DFT (r2SCAN) predicts that Ni interstitial in carbon-doped oxide (SiCOH) with CH3:Si = 2:3 (in the -1 charge state, mean over the most stable site of each cell) (remark: this method missed its lab check; the glass is a bond-switching model) has a minimum interatomic distance to Ni of 1.68 angstrom.